Simulation summary

At the transition-state theory on r2SCAN+rVV10 level, the reaction O-H* + O-MoF5* → (O)2MoF4* + HF (later ligand exchange; following O-H* + MoF6 → O-MoF5* + HF; the grafted Mo is bonded to one O of the surface) on hydroxylated (0001) surface of α-Al2O3 with a bridging OH density of 15.3 nm⁻² (slab model with a 1.37 nm² lateral cell) (remark: this method missed its lab check on barriers; a higher saddle may lie on the way; a lower path may exist) shows a log10(k/s⁻¹) at 100 °C of -5.9, a log10(k/s⁻¹) at 200 °C of -2.2, a log10(k/s⁻¹) at 300 °C of 0.2 and a log10(k/s⁻¹) at 400 °C of 1.9. At the r2SCAN level, wurtzite-type AlN with lutetium substituted on 8.33% of the cation sites (Al44Lu4N48 SQS (one configuration), (0001) film strained biaxially by +3%, homogeneous +P to -P or reverse switching through the layered hexagonal structure) (remark: the same calculation in r2SCAN+rVV10 missed its lab check; real films switch at far lower fields) shows a theoretical intrinsic coercivity from the steepest slope of the polarization-reversal path, forward of 22.8 MV/cm and an ideal coercive field from the steepest point of the switching energy profile, backward of 22.7 MV/cm. According to PBEsol ΔSCF on r2SCAN+rVV10 geometries, an N atom (in C4H12N2Si; bonded to 2 C and Si) of the adsorbed product of the step O-SiH(NMe2)2* + H → O-Si(NMe2)2* + H2 (earlier: SiH(NMe2)3 binds at O-H and loses NMe2 as HNMe2) on α-cristobalite SiO2(101) with 4.9 Q³ silanols/nm² (0.61 nm⁻² coverage) (remark: its lab check passed, but had no case like this; the product may have lower forms) has a N 1s binding energy (referenced to the vacuum level of the adsorbate-free surface, calibrated to one measured line) of 404.26 eV. At the transition-state theory on ωB97M-V//PBE0-D3(BJ) level, the gas-phase reaction Ti(NEtMe)4 + H2 → TiH(NEtMe)3 + HNEtMe (remark: not checked against measurements) shows a log10 of the reaction frequency per molecule (s⁻¹) in 100 Pa of co-reactant at 200 °C of -10.5, a log10 of the reaction frequency per molecule (s⁻¹) in 100 Pa of co-reactant at 300 °C of -8.1 and a log10 of the reaction frequency per molecule (s⁻¹) in 100 Pa of co-reactant at 400 °C of -6.5. According to r2SCAN+rVV10, the reaction Si-N + HF → Si-F + H-N of one molecule with one Si-N bond in H-containing amorphous SiBCN (8 at.% H, simulated as Si28B24N54C8H10) (at one 1.83 Å bond picked for a low product, with the attacked Si bonded to 3 N and 1 C, and the leaving N to 1 B and 2 Si at angles of 97° and 127° to the bond, at the transition state) (remark: the glass is a bond-switching model) has an imaginary frequency (rest of the glass fixed) of 404 cm^-1, an internuclear distance r between the attacked silicon and the leaving nitrogen of 1.97 angstrom, a Si···F separation of the attacked centre and the guest molecule's F of 2.39 angstrom, an interatomic distance between the reacting molecule's F and the migrating H of 1.11 angstrom and a distance between the leaving N and the transferred H of 1.38 angstrom. At the HSE06 on r2SCAN geometries level, an O atom (bonded to 2 In and 1 Ga; 2.38 Å from the defect) at an O vacancy (charge 0; the missing O was bonded to 1 In, 2 Ga and 1 Zn; nearest metals Zn at 1.5 Å, Ga at 1.7 Å, Ga at 2.3 Å, In at 2.4 Å and Ga at 3.7 Å) in low-density a-InGaZnO4 model with ρ = 5.53 g·cm⁻³ (remark: such values missed their lab check; a learned potential made the glass) shows a ¹⁷O quadrupole coupling C_Q (eQV_zz/h) of 6.08 MHz. According to optB88-vdW//rev-vdW-DF2, an adlayer of MoCp on Mo/Si-terminated tetragonal MoSi2(110) (slab area 1.61 × 10⁻¹⁴ cm² per cell) (remark: not checked against measurements; lies above a mixture of thinner and denser layers in rev-vdW-DF2) has an E_f per adsorbate at 1.2 nm⁻² (average, referenced to Mo(s), CH4(g) and H2(g)) of 4.71 eV and an E_f per adsorbate at 3.1 nm⁻² (average, referenced to Mo(s), CH4(g) and H2(g)) of 4.89 eV. According to r2SCAN+rVV10, the reaction CH3Cl(g) → CH3* + Cl* (dissociative adsorption; CH3 goes to the Si atom and Cl to the C atom) at an atom of a step's edge and the lower terrace's nearest (bare Si and bare C) on 4H-SiC(000-1) with bilayer-height steps and H termination away from the reaction site (slab model with a 2.62 nm² lateral cell) has a q_Bader of the reacting Si atom at the TS of 2.82 e and a q_Bader of the reacting Cl atom at the TS of -0.45 e. At the r2SCAN level, an O vacancy in amorphous In-Ga oxide (In:Ga = 1:2) (remark: a learned potential made the glass; not checked against measurements; the RPA puts such levels lower in energy; some of its traps are shallow in r2SCAN, and may ionise in a larger cell) shows a site-to-site standard deviation of the +2/0 thermodynamic transition level of 0.48 eV, a SD of the (+2/0) CTL over sites, with any downhill hop taken in both charge states of 0.40 eV and a site-to-site standard deviation of the ε(+2/0) charge-transition level, both charge states at the same site of 0.40 eV. At the ωB97M-V//ωB97X-D3(BJ) level, the gas-phase electron-impact dissociative ionization e + NClBr → NCl⁺ + Br + 2e (remark: not checked against measurements) shows a thermochemical threshold E_th(0 K) of 12.18 eV. At the DD-RSH-CAM level, the molybdenum interstitial (Mo(i)) in beta-Ga2O3 (C2/m, monoclinic) (remark: a lower state may be missing; less sure for a partly filled d or f shell; an unsure finite-size correction; the host's gap may be too wide; this method missed its lab check) shows a charge-state transition level (6+/5+) referenced to the VBM of 1.52 eV and a charge-state transition level (6+/5+) under the CBM of 4.22 eV. According to r2SCAN on r2SCAN+rVV10 geometries, a free-standing (101) slab of tetragonal (P42/nmc) ZrO2 with 3 cation layers (indexed with a = 3.6 Å, b = 3.6 Å, c = 5.2 Å, coverage of 4 H2O per 45 Å² on each surface) (remark: not checked against measurements) has an E_form from bulk monoclinic P21/c and free molecular H2O at 0 K of -77.0 meV per cation and a parent-crystal ΔE vs. bulk monoclinic (P21/c) of 79.8 meV per cation. At the r2SCAN+rVV10//rev-vdW-DF2 level, the SiH2F adsorbate on a Si/Ti-terminated (131) slab of C54-type TiSi2 (bulk axes a < b < c) (remark: the same calculation in rev-vdW-DF2 missed its lab check) shows an E_f [HF(g)/SiH4(g)/H2(g) reference] of -2.90 eV. According to PBEsol on r2SCAN geometries, vacancy-assisted gallium migration in NiAl (Pm-3m, cubic) (occupying the Al lattice site, associated with a missing Al atom) (remark: not checked against measurements) has a solute–vacancy binding enthalpy at 0 K (positive when the pair is bound) of 0.09 eV. At the rev-vdW-DF2//r2SCAN+rVV10 level, the reaction [C6H17N2Si]* + Mo(NtBu)2(NMe2)2 → NMe2* + [C6H17N2Si]Mo(NtBu)2(NMe2)* (Mo(NtBu)2(NMe2)2 = bis(tert-butylimido)bis(dimethylamido)molybdenum) at a full inhibitor layer of bis(dimethylamino)dimethylsilane (bound by SiMe2(NMe2)2 → SiC6H17N2* + ½ H2; 2.0 per nm²) on clean Mo(110) surface (1.54 nm² of surface per supercell) (remark: not checked against measurements; a higher saddle may lie on the way; from a constrained structure, not a true saddle) shows a saddle-point energy relative to the isolated reactants of 2.93 eV and an activation barrier from the adsorbed state of 3.59 eV. According to scalar-relativistic PBE0, an isolated pair of neutral Mn and Ag atoms (lowest electronic state found, classical scattering by the repulsive part of the potential, by centre-of-mass energy) (remark: not checked against measurements) has a MTCS at 100 eV of 4.12 Å², a MTCS at 300 eV of 2.51 Å², a MTCS at 1000 eV of 1.39 Å² and a MTCS at 3000 eV of 0.743 Å².